surface reaction HN(CH3)2_ads → N(CH3)2_ads + H_ads on tetragonal MoSi2(110) terminated by both Mo and Si atoms
functional: optB88-vdW//rev-vdW-DF2
remark: the same calculation in rev-vdW-DF2 missed its lab check
activation energy from the adsorbed reactant: 1.39 eV
TS energy vs. gas-phase reactant: -0.01 eV

dissociation of adsorbed Ru(CH3C(O)CHC(CH2)O) into adsorbed Ru and adsorbed CH3C(O)CHC(CH2)O on Al/Ru-terminated RuAl(110)
functional: optB88-vdW//rev-vdW-DF2
remark: the same calculation in rev-vdW-DF2 missed its lab check; the saddle has no imaginary mode on a rigid slab
activation energy from the adsorbed reactant: 0.61 eV